First-principles data

According to rev-vdW-DF2, the band of the bend of OH bonded to Hf and Si (mixed with the Si-O stretch of OH bonded to Si; bend of OH bonded to Si; the higher in wavenumber of 2 such; 2 modes per cell) at the reacting site before the step Hf-O-H* + ZrCl4 → Hf-O-ZrCl3* + HCl (earlier: HfCl4 binds at O-H and loses Cl as HCl, then H2O replaces the grafted group's Cl with OH, releasing HCl (three times)) on hydroxylated α-cristobalite SiO2(101) (single silanols, 4.9 OH/nm²) (computational cell 1.6 nm² in area) (remark: such values missed their lab check in r2SCAN+rVV10) has an ω_harm (intensity-weighted mean) of 980 cm-1.